DFT results

Compound & System & Theory & Remark & Result \\
\hline
Mg_Al–V_N pair at the 180° (11$\bar{2}$0) DW in wurtzite-phase AlN & armchair IDB, q = +2, defect sites (0.333, 0.667, 0) and (-0.333, 0.333, 0) in the nonpolar reference cell, 1 complex per 107 Å² of boundary & LDA on r2SCAN+rVV10 geometries & not checked against measurements; uncorrected for its images' field, which can attract the wall & binding energy to the wall (positive if they attract) 0.336 eV; size of its energy difference between the two domains 0.000 eV \\
Mn in place of Ti paired with a vacancy of O at the head-to-tail 90° domain wall on (101) in tetragonal PbTiO3 & charge 0, defect at (0.5, 0.5, 0.5) and (0.5, 0.5, 1) of the non-polar parent's cell, one defect per 89 Å² of wall & LDA on r2SCAN+rVV10 geometries & not checked against measurements; one structure has almost no gap & binding energy to the wall (positive if they attract) 0.084 eV; size of its energy difference between the two domains 0.817 eV \\
La on the Hf sublattice at the 180° domain boundary on (010) in polar orthorhombic Hf$_{0.5}$Zr$_{0.5}$O$_2$ (Pca2_1, No. 29) & in-register polar layers, tetragonal pattern unchanged, c-axis alternating cation layers, biaxial strain -1% normal to the polar axis, defect charge -1, non-polar parent-cell position (0, 0, 0), 1 defect/53 Å² of wall & LDA on r2SCAN+rVV10 geometries & not checked against measurements; the wall slides freely from some places; the wall is held partway through a step, so it depends on the defects' spacing; uncorrected for its images' field, which can attract the wall & binding energy to the wall (positive if they attract) 0.507 eV \\
In_Zn substitutional defect at the 180° DW on (21$\bar{3}$0) in wz-ZnO & IDB* structure, kink-kink separation 2.5 cells, kink-mediated wall motion using the existing kinks, defect charge state q = +1, areal density 1/(89 Å²) on the wall & LDA on r2SCAN+rVV10 geometries & not checked against measurements; uncorrected for its images' field, which can attract the wall & binding energy to the wall (positive if they attract) 0.029 eV; size of its energy difference between the two domains 0.001 eV \\
W on the Hf sublattice at the 180° domain boundary on (100) in polar orthorhombic HfO$_2$ (Pca2_1, No. 29) & defect at (0, 0, 0) of the nonpolar prototype cell, charge state +2, one per 51 Å² of a wall that preserves the tetragonal pattern and polar-layer registry & r2SCAN+rVV10 & not checked against measurements; the fixed cell favours places midway through a step; uncorrected for its images' field, which can attract the wall & binding energy to the wall (positive if they attract) 0.098 eV \\